Computed values

Task: estimate the TM result for NaYPo2 (R-3m).
Answer: calculated minimum direct band gap 1.841 eV

Q: What does revM06 give for CdSiAsP (I212121)?
A: The calculated minimum direct band gap is 3.065 eV.

Q: What does GW (G0W0 from PBEsol) give for ZnCaOTe (P6₃mc, no. 186) (constrained to the SrZnOTe lattice)?
A: The calculated minimum direct band gap is 2.577 eV.

Task: estimate the DFT (LDA) result for C₆H₁₀INO₂ (P1̄, no. 2) (under an applied pressure of 8 GPa).
Answer: calculated minimum direct band gap 3.568 eV

Task: estimate the DFT-PBEsol result for Sn₂CdZnCu₄S₈ (C2, no. 5) (remark: doubtful: the gap is so narrow that the bands may be crossed or inverted).
Answer: calculated minimum direct band gap 0.032 eV

Task: estimate the M06-HF result for C₆H₆N₂O₄S (Cc, no. 9) (under an applied pressure of 4.5 GPa).
Answer: calculated minimum direct band gap 8.973 eV

Q: What does B3PW91 give for AuSr₂LiO₄ (P4/mmm, no. 123)?
A: The calculated minimum direct band gap is 3.283 eV.

Q: What does DFT-PBEsol give for dolomite-type CdMgC₂O₆ ([112̄0] axis strained uniaxially by -3%)?
A: The calculated minimum direct band gap is 4.585 eV.

Task: estimate the sX-LDA result for Au₂CO₃ (P2₁/m, no. 11).
Answer: calculated minimum direct band gap 2.517 eV

Task: estimate the DFT-HSE06 result for Cu₂In₂Sr₃O₅Se₂ (I4/mmm, no. 139).
Answer: calculated minimum direct band gap 1.374 eV

Task: estimate the DFT-HSE06 result for Ga₆As₃P₂Sb (Cm, no. 8).
Answer: calculated minimum direct band gap 1.091 eV and median energy of optical transitions 3.996 eV

Task: estimate the sX-LDA result for HI₃ (P2₁/m, no. 11).
Answer: calculated minimum direct band gap 1.367 eV

Q: What does DFT-PBEsol give for MgGe2O5 (Cmcm)?
A: The calculated minimum direct band gap is 2.603 eV.

Task: estimate the MS1 result for MgCdSn2O6 (R3).
Answer: calculated minimum direct band gap 2.264 eV

Q: What does TASK give for Ga₅NPAs₃ (Imm2, no. 44)?
A: The calculated minimum direct band gap is 0.987 eV.

Task: estimate the DFT-HSE06 result for Hg₂SiS₄ (I4̄2m, no. 121).
Answer: calculated minimum direct band gap 2.421 eV, modulus of rigidity (Hill average) 16.10 GPa, modulus of elasticity (Hill average) 42.11 GPa, c11 48.26 GPa, c12 25.02 GPa and c13 32.97 GPa

Task: estimate the WC result for KLaI4 (P4/mmm).
Answer: calculated minimum direct band gap 1.705 eV

Q: What does optPBE-vdW give for Ga₂InSe₃ (C2/m, no. 12) (constrained to the InGa₂Te₃ lattice)?
A: The calculated minimum direct band gap is 0.421 eV.

Task: estimate the TASK result for AlSiO₃ (P3̄1m, no. 162) ([11̄00] axis strained uniaxially by -2%).
Answer: calculated minimum direct band gap 7.180 eV

Task: estimate the DFT-HSE06 result for NiPt₂Ti₃Si₃ (P3m1, no. 156) ([112̄0] axis strained uniaxially by +1%).
Answer: calculated minimum direct band gap 1.813 eV

Q: What does DFT-HSE06 give for Ga₂Hg₃CdAg₂S₈ (P1, no. 1) (under an applied pressure of 8 GPa)?
A: The calculated minimum direct band gap is 1.893 eV.

Q: What does AK13 give for SnCdPb₃S₅ (R3m, no. 160)?
A: The calculated minimum direct band gap is 1.450 eV.

Q: What does DFT-PBEsol give for Mg₃Hg₃SSe₅ (P3m1, no. 156) (remark: doubtful: the gap is so narrow that the bands may be crossed or inverted)?
A: The calculated minimum direct band gap is 0.019 eV.

Q: What does evGW0@r²SCAN give for gold trichloride (P2₁/c, no. 14)?
A: The calculated minimum direct band gap is 3.646 eV.